Calculated properties

P migration along the Σ5 (310)[001] symmetric tilt grain boundary in fcc Rh by GGA-PBEsol (remark: the same calculation in r2SCAN missed its lab check) -> segregation energy relative to the most stable site in bulk Rh (negative = favourable) -1.75 eV